Simulation summary

Calculations on a Zn atom (bonded to 4 O; to 5 O without the defect; 2.31 Å from the defect) at an O vacancy holding one H (charge +1; as H on metal; the missing O was bonded to 1 In and 3 Zn; nearest metals Zn at 1.9 Å, Zn at 1.9 Å, Zn at 2.3 Å, In at 2.4 Å and Ga at 3.6 Å) in amorphous InGaZnO$_{4}$ quenched at 270 K/ps with LAK on r2SCAN geometries (remark: such values missed their lab check; a learned potential made the glass) yield a ⁶⁷Zn NMR quadrupolar coupling parameter C_Q of 32.5 MHz.